{"compound": "CrCu2S4", "space_group": "No. 121", "system": "2D form, 2L", "method": "rVV10", "electron affinity [eV]": 5.25}
{"compound": "Ag5Mg4Zr", "space_group": "No. 123", "method": "mBEEF", "calculated band gap [eV]": 0.00}
{"compound": "AgRh5Se8", "space_group": "No. 216", "system": "tellurium substitutional on selenium (next to 4 Rh), doped with 3.12% tellurium", "method": "r²SCAN", "density of states within about 0.4 eV of the Fermi level [states/eV per atom]": 0.506}
{"compound": "Ni3Si", "space_group": "Pm-3m", "system": "Rh substituting for Ni, 1 in 24", "method": "GGA-PBEsol", "density of states within about 0.4 eV of the Fermi level [states/eV per atom]": 0.684}
{"compound": "Ga2Se2Te", "space_group": "No. 109", "system": "bromine substitutional on selenium, site fraction 1/16", "method": "r²SCAN", "lattice constant a [Å]": 7.356, "lattice constant c [Å]": 10.84, "mean distance from the doped site to its 3 nearest neighbours [Å]": 2.664, "change in volume per atom [%]": 0.486}
{"compound": "SrSbO2Cl", "space_group": "P21/m", "system": "(110) surface, 10.5 Å film", "method": "MACE-MPA-0 (machine-learned potential)", "surface energy [J/m2]": 0.32}
{"compound": "W2NCl8", "space_group": "P-1", "system": "O substituting for N, 1 in 4", "method": "r2SCAN+rVV10", "lattice constant a [Å]": 6.227, "lattice constant b [Å]": 6.296, "lattice constant c [Å]": 6.921, "mean distance from the doped site to its 2 nearest neighbours [Å]": 1.843, "change in volume per atom [%]": -0.337}
{"compound": "ordered K1.5Na1.5Bi (11-20) surface", "space_group": "No. 156", "system": "film thickness 11.3 Å", "method": "HSE", "mean distance to the nearest neighbour [Å]": 3.308, "distance between the film's outermost nuclei [Å]": 9.762, "shortest distance between two atoms [Å]": 3.027}
{"compound": "Y8CTe3S3", "space_group": "R-3m", "method": "r²SCAN", "lattice constant a [Å]": 7.983, "lattice constant c [Å]": 20.99}
{"compound": "ordered In2S0.5SeTe1.5", "space_group": "No. 8", "system": "magnesium substitutional on indium (next to 5 Te), site fraction 1/12", "method": "rVV10", "lattice constant a [Å]": 7.312, "lattice constant b [Å]": 4.090, "lattice constant c [Å]": 19.95, "mean distance from the doped site to its 5 nearest neighbours [Å]": 2.895, "change in volume per atom [%]": -1.242}
{"compound": "ordered Hf0.6Zr0.4S1.8Se0.2", "space_group": "No. 156", "system": "neutral zirconium monovacancy (site 2 of 2), 45-atom supercell, referenced to the pure elements", "method": "r2SCAN+D3(BJ)", "formation energy [eV]": 7.83}
{"compound": "ordered Hf0.5Ti0.5CuGe2", "space_group": "No. 99", "system": "neutral copper antisite on the titanium site, 32-atom supercell, referenced to the pure elements", "method": "optPBE-vdW", "remark": "doubtful: it includes the strain energy of another functional's geometry", "formation energy [eV]": 2.83}
{"compound": "D022 Pt3V", "system": "zirconium substitutional on platinum (site 2 of 2), site fraction 1/27", "method": "r²SCAN", "density of states within about 0.4 eV of the Fermi level [states/eV per atom]": 0.776, "spin polarisation near the Fermi level [%]": 41.78, "net spin moment of the cell [μB]": 10.8, "largest spin moment on one atom [μB]": 1.567}
{"compound": "orthorhombic BaSi2", "space_group": "Pnma", "system": "Ag substituting for Si (site 2 of 3), 1 in 16", "method": "GGA-PBEsol", "remark": "doubtful", "net spin moment of the cell [μB]": 0.274, "largest spin moment on one atom [μB]": 0.026}
{"compound": "Mg14CuAl", "space_group": "P-6m2", "system": "neutral Al-on-Mg antisite (next to 12 Mg), 48-atom cell", "method": "r²SCAN", "mean outward shift of the defect site's first shell of neighbours [Å]": -0.035, "largest shift of a host atom [Å]": 0.050}
{"compound": "HfTa2Nb2", "space_group": "R-3m", "system": "(11-20) surface, 11.7 Å film", "method": "BEEF-vdW", "density of states within about 0.2 eV of the Fermi level [states/eV per atom]": 1.478}
{"compound": "La4PoTe3", "space_group": "Pm-3m", "system": "neutral Po vacancy, 32-atom cell, from the pure elements", "method": "PET-MAD-S 1.6 (machine-learned potential)", "formation energy [eV]": 3.11}
{"compound": "A15 GeMo3", "method": "TPSS", "density of states within about 0.4 eV of the Fermi level [states/eV per atom]": 0.502}
{"compound": "HfSeTe (001) surface", "space_group": "No. 216", "system": "film thickness 10.9 Å", "method": "DFT-LDA", "ionization potential [eV]": 5.36}
{"compound": "B2 VRu", "space_group": "Pm-3m", "system": "W substituting for V, 1 in 16", "method": "TM", "density of states within about 0.4 eV of the Fermi level [states/eV per atom]": 1.335}
{"compound": "ordered Sr0.25Ca0.75SnO3", "space_group": "No. 6", "system": "indium substitutional on tin (site 2 of 2), site fraction 1/8", "method": "PET-OMat-S (machine-learned potential)", "substitution energy [eV]": 1.65}
{"compound": "Ga5Rh6Sc (010) surface", "space_group": "No. 65", "system": "film thickness 19.2 Å", "method": "HSE", "remark": "doubtful: it includes the strain energy of another functional's geometry", "surface energy [J/m2]": 1.56}
{"compound": "SiTe", "space_group": "No. 5", "method": "MS1", "calculated smallest direct gap [eV]": 0.860}
{"compound": "InAl5SbAs5", "space_group": "Pmm2", "method": "r²SCAN", "volume [Å³/atom]": 24.7}